Calculated properties

Within DFT-r2SCAN, a metal with a share of the trapped electrons at an O vacancy (charge 0) in amorphous Ga-Zn-O with Ga:Zn = 1:1 (remark: such values missed their lab check; a learned potential made the glass; some sites include a lasting rearrangement of the glass) is found to have an average absolute value of e²qQ/h (C_Q) for ⁷¹Ga at 38 such sites occupied by gallium of 22.7 MHz, a ⁷¹Ga nuclear quadrupole coupling constant C_Q (smallest absolute value, 38 sites with Ga in that position) of 11.6 MHz, a largest absolute ⁷¹Ga NQCC (C_Q) across 38 sites where that atom is Ga of 54.1 MHz and a 1σ spread of the ⁷¹Ga NQCC (C_Q, absolute value) across 38 Ga-occupied sites of 8.8 MHz.
The nearest metal to an H on metal at an O vacancy holding one H (charge +1) in amorphous indium gallium zinc oxide with an atomic ratio of In:Ga:Zn = 5:1:6 was studied in DFT-r2SCAN (remark: such values missed their lab check; a learned potential made the glass), where its average absolute value of e²qQ/h (C_Q) for ⁷¹Ga at 6 such sites occupied by gallium equals 16.3 MHz, its ⁷¹Ga nuclear quadrupole coupling constant C_Q (smallest absolute value, 6 sites with Ga in that position) equals 13.5 MHz, its largest absolute ⁷¹Ga NQCC (C_Q) across 6 sites where that atom is Ga equals 20.4 MHz and its 1σ spread of the ⁷¹Ga NQCC (C_Q, absolute value) across 6 Ga-occupied sites equals 2.6 MHz.
Within HSE06 on r2SCAN geometries, the metal atom (of those within 4 Å) whose 1s level changes most at interstitial H (charge +1) in amorphous InGaZnO4 of low density (5.53 g/cm³) (remark: such values missed their lab check; a learned potential made the glass; some sites include a lasting rearrangement of the glass) is found to have an average absolute value of e²qQ/h (C_Q) for ⁷¹Ga at 12 such sites occupied by gallium of 19.1 MHz, a ⁷¹Ga nuclear quadrupole coupling constant C_Q (smallest absolute value, 12 sites with Ga in that position) of 9.2 MHz, a largest absolute ⁷¹Ga NQCC (C_Q) across 12 sites where that atom is Ga of 30.0 MHz, a 1σ spread of the ⁷¹Ga NQCC (C_Q, absolute value) across 12 Ga-occupied sites of 5.3 MHz, a mean absolute value of the quadrupole coupling C_Q of ⁷¹Ga at the 9 sites bonded to 4 O atoms of 18.1 MHz and a mean absolute value of the quadrupole coupling C_Q of ⁷¹Ga at the 3 sites bonded to 5 O atoms of 22.3 MHz.
A metal with a share of the trapped electrons at an O vacancy holding one H (charge -1; with two electrons trapped on metals) in amorphous indium gallium zinc oxide with an atomic ratio of In:Ga:Zn = 2:1:2 was studied in HSE06 on r2SCAN geometries (remark: such values missed their lab check; a learned potential made the glass; most sites may ionize in a larger cell; some sites aren't minima in HSE06; some sites include a lasting rearrangement of the glass; most sites are probably less stable than at charge +1), where its average absolute value of e²qQ/h (C_Q) for ⁷¹Ga at 8 such sites occupied by gallium equals 25.1 MHz, its ⁷¹Ga nuclear quadrupole coupling constant C_Q (smallest absolute value, 8 sites with Ga in that position) equals 16.1 MHz, its largest absolute ⁷¹Ga NQCC (C_Q) across 8 sites where that atom is Ga equals 29.7 MHz and its 1σ spread of the ⁷¹Ga NQCC (C_Q, absolute value) across 8 Ga-occupied sites equals 4.6 MHz.